DFT results

Formula	System	Method	Remark	Highest thermodynamically stable charge state [e]	Lowest stable charge state [e]
gallium phosphide GaP	silver-on-gallium substitution (Ag_Ga)	DD-RSH-CAM	a further charge may be stable	0.00	-2